Calculated properties

According to HSE06 hybrid DFT, the MgIn2SnAs4(101) surface (I-42m) (half a layer of Mg termination above As, from the bulk band edges) has an ionization potential (IP) of 5.1 eV.
At the r²SCAN+rVV10 level, the (010) surface of Mg2CdZn2Se5 (Imm2) (ending in ZnSe over MgSe, from the bulk band edges) shows an electron affinity χ of 4.3 eV.
At the r2SCAN meta-GGA level, the (100) surface of ScCrPd6 (P4/mmm) (ending in 4 Pd over ScCrPd2) shows a WF of 4.8 eV.
According to r²SCAN with HSE06 band edges, the point defect La_Sr in Sr2MgH6 (P-3m1) (remark: further charges may be stable) has a number of unpaired electrons per defect of charge +1 of 0.00 and a number of unpaired electrons per defect of charge 0 of 1.